crystal; case; method; remark; result
an O vacancy with added 2 H near the interface of Al2SiO5 on GaN(0001); 0.8 Å into the amorphous Al2SiO5 from interface 1, the Ga face, (0001), of GaN against Al2SiO5; HSE06; "one site in one model; a lower structure may be missing; not checked against measurements"; defect passivation energy with a reservoir of H2 molecules and a mid-gap Fermi level in GaN (negative for an exothermic reaction) -1.39 eV
V_N–2H complex near the interface of Si3N4 on the polar GaN faces; 1.4 Å into the amorphous Si3N4 from interface 2, the N face, (000-1), of GaN against Si3N4; r²SCAN; "one site in one model; not checked against measurements"; defect passivation energy with a reservoir of H2 molecules and a mid-gap Fermi level in GaN (negative for an exothermic reaction) -1.51 eV
V_N–2H complex near the Al2O3/GaN(0001) interface; 4.1 Å into the GaN from interface 1, the Ga face, (0001), of GaN against Al2O3; HISS; "one site in one model; not checked against measurements"; defect passivation energy with a reservoir of H2 molecules and a mid-gap Fermi level in GaN (negative for an exothermic reaction) -0.01 eV
B on Si's site with added H near the interface of pseudomorphic Si0.75Ge0.25 on Si(001); 3.4 Å into the Si from interface 1; HISS; "one site in one model; not checked against measurements"; defect passivation energy with a reservoir of H2 molecules and a mid-gap Fermi level in Si0.75Ge0.25 (negative for an exothermic reaction) 0.57 eV
C_O with added H near the a-Al2O3/a-InGaZn4O7 interface; 6.6 Å into the amorphous InGaZn4O7 from interface 1; r²SCAN; "one site in one model; a nearby site is lower; a lower state of another sort isn't counted; includes a wider rearrangement of the stack; an unsure charge correction; the passivant doesn't stay bonded at the defect; its depth differs with its charge; not checked against measurements"; reaction energy of passivation with H2 as the atomic reservoir, E_F at midgap of amorphous InGaZn4O7 (negative if exothermic) -1.13 eV
near-interfacial O-DB (backed by 2 Hf, H added) in the amorphous HfO2/1L-MoS2 stack; 1.4 Å into the amorphous HfO2 from interface 2; r2SCAN+rVV10; "one site in one model; a lower structure may be missing; not checked against measurements"; passivation reaction energy (exothermic negative), exchanging atoms with H2 gas molecules, Fermi level at mid-gap of monolayer MoS2 -2.12 eV
near-interfacial V_O defect with one H atom added, a-HfO2 on a-SiO2; 5.5 Å into the amorphous HfO2 from interface 1; HISS; "one site in one model; a lower structure may be missing; the passivant doesn't stay bonded at the defect; not checked against measurements"; reaction energy of passivation with H2 as the atomic reservoir, E_F at midgap of amorphous HfO2 (negative if exothermic) -0.97 eV
C_O with added H near the a-Al2O3/a-InGaZnO4 interface; 3.5 Å into the amorphous InGaZnO4 from interface 2; HSE06; "one site in one model; includes a wider rearrangement of the stack; an unsure charge correction; the passivant doesn't stay bonded at the defect; not checked against measurements"; reaction energy of passivation with H2 as the atomic reservoir, E_F at midgap of amorphous InGaZnO4 (negative if exothermic) -1.30 eV
V_O–2H complex near the Si4O5N2/Si(001) interface; 4.7 Å into the amorphous Si4O5N2 from interface 1; HSE06; "one site in one model; its depth differs with its charge; not checked against measurements"; ΔE_pass (molecular H2 reference, E_F at Si midgap, negative if exothermic) -2.67 eV
O dangling bond (backed by one Si) with added H near the interface of SiO2 on Si(001) under 1.5% biaxial compression; 5.4 Å into the amorphous SiO2 from interface 1; r²SCAN; "one site in one model; a nearby site is lower; a lower state of another sort isn't counted; a lower structure may be missing; the same calculation in HSE06 missed its lab check"; ΔE_pass (molecular H2 reference, E_F at Si midgap, negative if exothermic) -2.27 eV
In on Si's site with added H near the interface of SiO2 on Si0.75Ge0.25(001) strained to Si; 3.5 Å into the Si0.75Ge0.25 from interface 1; HSE06; "one site in one model; not checked against measurements"; defect passivation energy with a reservoir of H2 molecules and a mid-gap Fermi level in Si0.75Ge0.25 (negative for an exothermic reaction) 0.47 eV
C on Ga's site with added H near the interface of Al2O3 on cation-terminated In0.5Ga0.5As(001); 2.9 Å into the In0.5Ga0.5As from interface 1, the upper cation-terminated (001) face of In0.5Ga0.5As against Al2O3; r²SCAN; "one site in one model; includes a wider rearrangement of the stack; the defect moves or rebonds away from this site; not checked against measurements"; defect passivation energy with a reservoir of H2 molecules and a mid-gap Fermi level in In0.5Ga0.5As (negative for an exothermic reaction) -1.10 eV
near-interfacial V_O defect with one H atom added, a-HfO2 on a-InGaZnO4; 1.9 Å into the amorphous HfO2 from interface 1; HISS; "one site in one model; includes a wider rearrangement of the stack; a lower structure may be missing; the passivant doesn't stay bonded at the defect; not checked against measurements"; reaction energy of passivation with H2 as the atomic reservoir, E_F at midgap of amorphous InGaZnO4 (negative if exothermic) -2.61 eV
a Si vacancy with added 4 H near the interface of SiO2 on 4H-SiC(11-20); 2.3 Å into the 4H-SiC from interface 1; HSE06; "one site in one model; the defect moves or rebonds away from this site; its rebonding leaves an atom further out short of a bond; not checked against measurements"; passivation reaction energy referenced to H2 molecules, with the Fermi level at midgap of 4H-SiC (negative = exothermic) -5.38 eV
an O vacancy with added H near the interface of amorphous SiO2 on monolayer MoS2; 1.8 Å into the amorphous SiO2 from interface 1; HSE06+D3(BJ); "one site in one model; not checked against measurements"; passivation reaction energy (exothermic negative), exchanging atoms with H2 gas molecules, Fermi level at mid-gap of monolayer MoS2 -0.42 eV
Si-site In complexed with H in the vicinity of the Si(001)–Si3N4 interface; 3.9 Å into the Si from interface 1; HSE06; "one site in one model; not checked against measurements"; ΔE_pass (molecular H2 reference, E_F at Si midgap, negative if exothermic) -0.52 eV